Simulation summary

BaCaMgSb2 (space group Cmc21) was studied in r2SCAN+rVV10, where its V_zz at the Ba nucleus equals 3.49 ×10²¹ V/m², its electric field gradient asymmetry η at the barium nucleus equals 0.87, its absolute value of eQV_zz/h at the barium nucleus equals 19.9 MHz, its highest Ba NQR frequency equals 11.1 MHz, its V_zz at the Ca nucleus equals 1.39 ×10²¹ V/m² and its electric field gradient asymmetry η at the calcium nucleus equals 0.17.

CaNi2O4 (space group No. 63) was studied in r2SCAN+U, where its V_zz at the Ca nucleus equals 2.40 ×10²¹ V/m², its electric field gradient asymmetry η at the calcium nucleus equals 0.18, its absolute value of eQV_zz/h at the calcium nucleus equals 2.37 MHz, its highest Ca NQR frequency equals 0.506 MHz, its V_zz at the Ni nucleus equals -2.10 ×10²¹ V/m² and its electric field gradient asymmetry η at the nickel nucleus equals 0.31.